First-principles data

Task: estimate the PBE result for the (010) surface of ordered Ge0.5Si0.5O2 (space group P21/c) (10.9 Å film).
Answer: ionization potential 8.31 eV